First-principles data

[GGA-PBEsol] AlTaMn2 (Fm-3m): incompressibility = 219 GPa
[GGA-PBEsol] GaFeNbLi (F-43m): theoretical density = 7.30 g/cm^3, E_hull (compound itself excluded from the hull) = 98 meV atom⁻¹, density of states at the Fermi level = 0.47 per eV per atom
[r2SCAN+D4] guanajuatite (bismuth selenide): shear modulus μ = 11 GPa, Young's modulus = 29 GPa; vs expt.: Bi2Se3 (R-3m): Young's modulus 70 GPa (film, on c-plane sapphire, approximate, Berkovich nanoindentation)
[r2SCAN+rVV10] Al2Mg2C2S (R-3m), (01-12) slab: specific surface energy = 1.46 J m⁻²
[r2SCAN+rVV10] Bi4O2(SO4)S3 (P-1): atomic volume = 17.9 Å3/atom
[r2SCAN+U] NaMoO2 (R-3m): energy gain ΔE of the lowest spin order identified, collinear or noncollinear, vs. the candidate's own order = 0.0 meV per magnetic atom, noncollinear stabilization energy with the crystal structure held fixed = 16.4 meV per magnetic atom, noncollinear (NCL) energy gain ΔE vs. the lowest collinear (CL) state = 0.0 meV per magnetic atom, energy gain of noncoplanar order over the lowest coplanar or collinear state = 0.0 meV per magnetic atom, energy of the FM state above the lowest magnetic order (collinear or noncollinear) = 121 meV per magnetic atom, μ₀M (noncollinearity allowed) = 0.00 T
[r2SCAN+rVV10] Mn2HgSn (C2/m), (100) surface: vacuum work function = 4.20 eV
[r²SCAN] PKU-5 (Al4B6O15): shear modulus μ = 80 GPa, Young's modulus = 195 GPa